DFT results

## Ba4Mn3CmO12 (C2/m)
r2SCAN+U shifted to the HSE06 gap results
refractive index extrapolated to infinite wavelength: 2.32
clamped-ion dielectric permittivity ε(∞): 5.39
n(589 nm): 2.56
static electronic birefringence: 0.163
birefringence at 589 nm: 0.297
direct-transition absorption onset at α = 1 × 10⁴ cm⁻¹: 2.31 eV

## K2SnTe3O12 (R-3m)
r2SCAN shifted to the HSE06 gap results
refractive index extrapolated to infinite wavelength: 1.79
clamped-ion dielectric permittivity ε(∞): 3.22
n(589 nm): 1.83
static electronic birefringence: 0.022
birefringence at 589 nm: 0.023
reciprocal dispersive power: 30

## InCrSnF6 (P3m1)
r2SCAN+U+rVV10 shifted to the HSE06 gap results
refractive index extrapolated to infinite wavelength: 1.86
clamped-ion dielectric permittivity ε(∞): 3.47
n(589 nm): 1.93
static electronic birefringence: 0.037
birefringence at 589 nm: 0.034
reciprocal dispersive power: 15

## NbS2ICl (P-1)
r2SCAN+rVV10 shifted to the HSE06 gap results
refractive index extrapolated to infinite wavelength: 2.51
clamped-ion dielectric permittivity ε(∞): 6.30
n(589 nm): 2.69
static electronic birefringence: 0.232
birefringence at 589 nm: 0.325
direct-transition absorption onset at α = 1 × 10⁴ cm⁻¹: 2.62 eV

## AgGaI3Br (P1)
r2SCAN+rVV10 shifted to the HSE06 gap results
refractive index extrapolated to infinite wavelength: 2.06
clamped-ion dielectric permittivity ε(∞): 4.25
n(589 nm): 2.14
static electronic birefringence: 0.052
birefringence at 589 nm: 0.063
reciprocal dispersive power: 17

## MgZrF6 (Fm-3m)
r2SCAN shifted to the HSE06 gap results
refractive index extrapolated to infinite wavelength: 1.40
clamped-ion dielectric permittivity ε(∞): 1.95
n(589 nm): 1.41
reciprocal dispersive power: 82
direct-transition absorption onset at α = 1 × 10⁴ cm⁻¹: 9.18 eV
theoretical excess of the optical onset over the energy gap: 0.03 eV

## PrHoS3 (Cmcm)
r2SCAN shifted to the HSE06 gap results
refractive index extrapolated to infinite wavelength: 2.54
clamped-ion dielectric permittivity ε(∞): 6.44
n(589 nm): 2.73
static electronic birefringence: 0.091
birefringence at 589 nm: 0.124
direct-transition absorption onset at α = 1 × 10⁴ cm⁻¹: 2.53 eV

## Sr3Mn2VO9 (P2/c)
r2SCAN+U shifted to the HSE06 gap results
refractive index extrapolated to infinite wavelength: 2.76
clamped-ion dielectric permittivity ε(∞): 7.63
n(589 nm): 3.22
static electronic birefringence: 0.170
birefringence at 589 nm: 0.502
direct-transition absorption onset at α = 1 × 10⁴ cm⁻¹: 1.33 eV

## Ruddlesden-Popper Sr2SnO4 (I4/mmm)
r2SCAN shifted to the HSE06 gap results
refractive index extrapolated to infinite wavelength: 1.85
clamped-ion dielectric permittivity ε(∞): 3.44
n(589 nm): 1.88
static electronic birefringence: 0.029
birefringence at 589 nm: 0.030
reciprocal dispersive power: 41

## ScAlWO6 (P-31c)
r2SCAN shifted to the HSE06 gap results
refractive index extrapolated to infinite wavelength: 2.15
clamped-ion dielectric permittivity ε(∞): 4.62
n(589 nm): 2.22
static electronic birefringence: 0.059
birefringence at 589 nm: 0.057
reciprocal dispersive power: 23

## Fr3K(TeO3)2 (P-3m1)
r2SCAN+rVV10 shifted to the HSE06 gap results
refractive index extrapolated to infinite wavelength: 1.78
clamped-ion dielectric permittivity ε(∞): 3.16
n(589 nm): 1.81
static electronic birefringence: 0.065
birefringence at 589 nm: 0.074
reciprocal dispersive power: 30

## C22H28Br2N4O2PtS2 (P-1)
r2SCAN+rVV10 shifted to the HSE06 gap results
refractive index extrapolated to infinite wavelength: 1.86
clamped-ion dielectric permittivity ε(∞): 3.46
n(589 nm): 1.93
static electronic birefringence: 0.331
birefringence at 589 nm: 0.394
reciprocal dispersive power: 15

## BaNiCl5 (Immm)
r2SCAN+U+rVV10 shifted to the HSE06 gap results
refractive index extrapolated to infinite wavelength: 2.21
clamped-ion dielectric permittivity ε(∞): 4.88
n(589 nm): 2.45
static electronic birefringence: 0.369
birefringence at 589 nm: 0.939
direct-transition absorption onset at α = 1 × 10⁴ cm⁻¹: 1.70 eV

## β-K2Hg3Ge2S8
r2SCAN+rVV10 shifted to the HSE06 gap results
refractive index extrapolated to infinite wavelength: 2.29
clamped-ion dielectric permittivity ε(∞): 5.26
n(589 nm): 2.42
static electronic birefringence: 0.269
birefringence at 589 nm: 0.305
direct-transition absorption onset at α = 1 × 10⁴ cm⁻¹: 3.24 eV

## RbSrNpCl6 (P-31c)
r2SCAN+rVV10 shifted to the HSE06 gap results
refractive index extrapolated to infinite wavelength: 1.60
clamped-ion dielectric permittivity ε(∞): 2.56
n(589 nm): 1.62
static electronic birefringence: 0.036
birefringence at 589 nm: 0.041
reciprocal dispersive power: 45

## Rb3Ca2PbF9 (P-3m1)
r2SCAN shifted to the HSE06 gap results
refractive index extrapolated to infinite wavelength: 1.51
clamped-ion dielectric permittivity ε(∞): 2.27
n(589 nm): 1.52
static electronic birefringence: 0.000
birefringence at 589 nm: 0.000
reciprocal dispersive power: 55

## Cs3B3Se10 (P-1)
r2SCAN+rVV10 shifted to the HSE06 gap results
refractive index extrapolated to infinite wavelength: 2.24
clamped-ion dielectric permittivity ε(∞): 5.03
n(589 nm): 2.38
static electronic birefringence: 0.401
birefringence at 589 nm: 0.518
reciprocal dispersive power: 11

## KNa2In3Cl6 (C2/m)
r2SCAN+rVV10 shifted to the HSE06 gap results
refractive index extrapolated to infinite wavelength: 1.94
clamped-ion dielectric permittivity ε(∞): 3.78
n(589 nm): 2.03
static electronic birefringence: 0.007
birefringence at 589 nm: 0.030
reciprocal dispersive power: 14

## BiAsSe3 (P2_1/m)
r2SCAN+rVV10 shifted to the HSE06 gap results
refractive index extrapolated to infinite wavelength: 3.75
clamped-ion dielectric permittivity ε(∞): 14.0
n(589 nm): 4.41
static electronic birefringence: 0.914
birefringence at 589 nm: 1.152
direct-transition absorption onset at α = 1 × 10⁴ cm⁻¹: 1.20 eV

## CsRb2TiF7 (P4/mbm)
r2SCAN shifted to the HSE06 gap results
refractive index extrapolated to infinite wavelength: 1.51
clamped-ion dielectric permittivity ε(∞): 2.29
n(589 nm): 1.53
static electronic birefringence: 0.009
birefringence at 589 nm: 0.010
reciprocal dispersive power: 64

## Ti2ICl3 (Pmn2_1)
r2SCAN+U+rVV10 shifted to the HSE06 gap results
refractive index extrapolated to infinite wavelength: 1.94
clamped-ion dielectric permittivity ε(∞): 3.78
n(589 nm): 2.02
static electronic birefringence: 0.111
birefringence at 589 nm: 0.170
reciprocal dispersive power: 12

## C19H9F6O3P (R-3c)
r2SCAN+rVV10 shifted to the HSE06 gap results
refractive index extrapolated to infinite wavelength: 1.88
clamped-ion dielectric permittivity ε(∞): 3.55
n(589 nm): 2.04
static electronic birefringence: 0.592
birefringence at 589 nm: 0.786
direct-transition absorption onset at α = 1 × 10⁴ cm⁻¹: 2.57 eV

## GeSi2Se6 (C2/c)
r2SCAN+rVV10 shifted to the HSE06 gap results
refractive index extrapolated to infinite wavelength: 2.62
clamped-ion dielectric permittivity ε(∞): 6.84
n(589 nm): 2.88
static electronic birefringence: 0.153
birefringence at 589 nm: 0.235
direct-transition absorption onset at α = 1 × 10⁴ cm⁻¹: 2.45 eV

## M-ErTaO4
r2SCAN shifted to the HSE06 gap results
refractive index extrapolated to infinite wavelength: 2.04
clamped-ion dielectric permittivity ε(∞): 4.17
n(589 nm): 2.08
static electronic birefringence: 0.093
birefringence at 589 nm: 0.100
reciprocal dispersive power: 44

## C4H6S4 (P2_1/c)
r2SCAN+rVV10 shifted to the HSE06 gap results
refractive index extrapolated to infinite wavelength: 2.16
clamped-ion dielectric permittivity ε(∞): 4.67
n(589 nm): 2.61
static electronic birefringence: 0.424
birefringence at 589 nm: 0.864
direct-transition absorption onset at α = 1 × 10⁴ cm⁻¹: 1.96 eV

## NaEr(PO4)F (C2/m)
r2SCAN shifted to the HSE06 gap results
refractive index extrapolated to infinite wavelength: 1.64
clamped-ion dielectric permittivity ε(∞): 2.69
n(589 nm): 1.65
static electronic birefringence: 0.022
birefringence at 589 nm: 0.023
reciprocal dispersive power: 77

## FrK4Br5 (Immm)
r2SCAN+rVV10 shifted to the HSE06 gap results
refractive index extrapolated to infinite wavelength: 1.62
clamped-ion dielectric permittivity ε(∞): 2.63
n(589 nm): 1.65
static electronic birefringence: 0.004
birefringence at 589 nm: 0.005
reciprocal dispersive power: 37

## Na3Nd2PmTe6 (C2/m)
r2SCAN+rVV10 shifted to the HSE06 gap results
refractive index extrapolated to infinite wavelength: 2.65
clamped-ion dielectric permittivity ε(∞): 7.03
n(589 nm): 3.05
static electronic birefringence: 0.173
birefringence at 589 nm: 0.326
direct-transition absorption onset at α = 1 × 10⁴ cm⁻¹: 2.67 eV

## PbSnBr4 (C2/m)
r2SCAN+rVV10 shifted to the HSE06 gap results
refractive index extrapolated to infinite wavelength: 2.26
clamped-ion dielectric permittivity ε(∞): 5.09
n(589 nm): 2.39
static electronic birefringence: 0.080
birefringence at 589 nm: 0.089
reciprocal dispersive power: 12

## ZnVO(PO4) (C2/c)
r2SCAN+U shifted to the HSE06 gap results
refractive index extrapolated to infinite wavelength: 1.82
clamped-ion dielectric permittivity ε(∞): 3.32
n(589 nm): 1.86
static electronic birefringence: 0.173
birefringence at 589 nm: 0.198
reciprocal dispersive power: 33

## LiMoO2(AsO4) (Pna21)
r2SCAN shifted to the HSE06 gap results
refractive index extrapolated to infinite wavelength: 2.02
clamped-ion dielectric permittivity ε(∞): 4.09
n(589 nm): 2.08
static electronic birefringence: 0.147
birefringence at 589 nm: 0.161
reciprocal dispersive power: 26

## Ba2Ga6O11 (Pnnm)
r2SCAN shifted to the HSE06 gap results
refractive index extrapolated to infinite wavelength: 1.81
clamped-ion dielectric permittivity ε(∞): 3.27
n(589 nm): 1.84
static electronic birefringence: 0.002
birefringence at 589 nm: 0.002
reciprocal dispersive power: 44